DFT results

## MgO (Fm-3m), N on O's site next to Ti on Mg's site, charge -1, spin 1, about C2 symmetry, nucleus: O with 6 Mg at 2.09 to 2.12 Å, 4.71 Å from the atom with the most spin, mean of 4 alike
r2SCAN on HSE06 geometries results
remark: in a test radical the isotropic part was over 25% off the all-electron value
isotropic hyperfine parameter a for ¹⁷O: -0.53 MHz
anisotropic part b of the ¹⁷O hyperfine interaction (A∥ = a_iso + 2b): -0.13 MHz

## monoclinic O₂Zr (P2₁/c), nearest-neighbor Ge_Zr–Al_Zr pair, charge 0, spin 1/2, about C1 symmetry, nucleus: O with 1 Al at 1.88 Å and 2 Zr at 2.02 to 2.15 Å, 2.61 Å from the atom with the most spin
PBEsol on HSE06 geometries results
remark: a lower, rearranged state exists
isotropic hyperfine parameter a for ¹⁷O: -1.09 MHz
anisotropic part b of the ¹⁷O hyperfine interaction (A∥ = a_iso + 2b): -4.53 MHz
nuclear quadrupole coupling constant of ¹⁷O: -0.66 MHz
spin-up minus spin-down electron count in the atom's Voronoi cell: 0.027 electrons

## conversion of Ta(CH₃O)₄N* + H* to Ta(CH₃O)₃N* + CH₃OH* on the N termination of ε-TaN(101̄1)
harmonic transition-state theory on RPBE//rev-vdW-DF2 results
remark: the saddle is only one stage's, and another may be higher; a lower path, on which other bonds change too, may exist; a much lower path may exist; DFT didn't follow the whole path
log₁₀(k1/s⁻¹), forward step, per site with θ = 1 for each adsorbed reactant, T = 200 °C: -6.3
log₁₀(k1/s⁻¹), forward step, per site with θ = 1 for each adsorbed reactant, T = 300 °C: -2.8
log₁₀(k1/s⁻¹), forward step, per site with θ = 1 for each adsorbed reactant, T = 400 °C: -0.3
log₁₀(k_−1/s⁻¹), reverse step, per site with θ = 1 for each reacting adsorbate, T = 300 °C: 0.0

## dissociation of adsorbed O₃ into adsorbed O₂ and O on PF₃-precovered Ir(111) (2.9 PF₃ per nm²), supercell area of 1.03 nm²
optB88-vdW//rev-vdW-DF2 results
remark: the same calculation in rev-vdW-DF2 missed its lab check on clean surfaces' barriers; no saddle, as the path falls straight to the products; the top lies below the separated reactants or products
peak energy of the proposed pathway relative to the adsorbed products at infinite separation: 2.07 eV
energy of the highest point on the proposed path relative to the gas-phase reactant: -2.80 eV

## amorphous In-Ga-Zn oxide (In:Ga:Zn = 10:1:1), O atom (bonded to 3 In and 1 Zn; 3.08 Å from the defect) at an O vacancy (charge 0; the missing O was bonded to 3 In; nearest metals In at 2.1 Å, In at 2.2 Å, In at 2.8 Å, In at 3.6 Å and In at 3.6 Å)
LAK on r2SCAN geometries results
remark: such values missed their lab check; a learned potential made the glass; it may ionize in a larger cell; includes a lasting rearrangement of the glass
C_Q(¹⁷O): -2.59 MHz

## cubic diamond (C), Cd_C, net spin moment: 1 μB for charge -1, 0 μB for charge -2
hybrid DFT (HSE06) results
remark: such values missed their lab check
photoluminescence linewidth at 0 K for recombination of a conduction-band electron with the defect in charge state -1: 0.18 eV
luminescence band width at 0 K for capture of a hole by the defect with charge -2: 0.18 eV

## GaF₃(011̄2) carrying one additional GaF₃ formula unit, reaction Ga(OCH3)* + 2 F* → GaF2(OCH3)(g) at the added Ga atom (originally bonded to 6 F), 2.01 nm² supercell
r2SCAN+rVV10 results
remark: not checked against measurements; a state may be metastable
energy required for desorption of the etch product: 3.61 eV

## clean Co(0001), Br atom (bonded to 3 Co of the surface; one of 2 alike) of reacted Br2 (split into 2 × Br (on Co)), 1.19 nm⁻² coverage
RPBE ΔSCF on r2SCAN+rVV10 geometries results
remark: other products may be lower
BE(Br 3d5/2) relative to the Fermi edge with single-line experimental calibration: 69.12 eV

## zinc-blende Si₀.₅Ge₀.₅, nearest-neighbor Hᵢ–V_Si pair, alloy with ordered site occupancy, spin-only moment 1 μ_B at charge state 0, 2 μ_B at charge state -1
r2SCAN + one-dimensional multiphonon theory with HSE06 coupling results
remark: the spin is unsure; other routes probably dominate; such values missed their lab check badly, and real capture can be far faster
direct NMP electron capture cross section, 300 K, charge state 0: 3.5e-21 cm²

## cubic AsIn (F4̄3m), (111)[1̄1̄2] shear loading, all other σij = 0
DFT (PBEsol) results
true shear stress τ at γ = 21%: 4.90 GPa
true shear stress τ at γ = 24.5%: 5.48 GPa
true shear stress τ at γ = 28%: 5.81 GPa
true shear stress τ at γ = 30%: 5.87 GPa
true shear stress τ at γ = 31.5%: 5.84 GPa
true shear stress τ at γ = 33.2%: 5.70 GPa

## gaseous Si(OMe)3(Me-amd)⁺, doublet, cation of: (N,N'-dimethylacetamidinato)trimethoxysilane
ωB97X-D3(BJ) results
distance between the central Si atom and a coordinating O atom: 1.609 Å
shortest Si–N bond length (central atom to ligand): 1.809 Å
maximum centre-to-ligand Si–N distance: 3.986 Å
angle between two Si–N bonds: 16 °
minimum N-Si-O angle: 96 °
maximum N-Si-O angle: 117 °

## bilayer of a-Al₂O₃ on top of a-InGaZnO₄, O atom (bonded to 1 Al at 1.79 Å, 1 Ga at 1.80 Å and 1 In at 2.23 Å; 2.4 Å from the defect's centre; 0.4 Å into the amorphous InGaZnO4 from the interface) at an O vacancy (charge +2; 0.2 Å into the amorphous InGaZnO4 from the interface) in a stack
HSE06 ΔSCF results
remark: atoms' shifts narrowly missed their lab check; one small model of the interface; includes a wider rearrangement of the stack; not converged with the cell's size
O 1s chemical shift relative to the same atom in the absence of the defect: 0.89 eV